First-principles data

| Compound | Case | Functional | Remark | log10(k/s⁻¹) from the adsorbed state at 250 °C |
|---|---|---|---|---|
| amorphous SiO2 with 4.1 OH per nm² | reaction toluidine → C7H8N* + H* (by N-H scission, opening one of the surface's Si-O bonds; toluidine = p-toluidine), 1.45 nm² cell, gas at 10 Pa | transition-state theory on optB88-vdW//r2SCAN+rVV10 | r2SCAN+rVV10 missed its lab check on sticking probabilities; one patch of a glass that a learned potential made; the slab has a lower form; with estimated vibrations | -1.6 |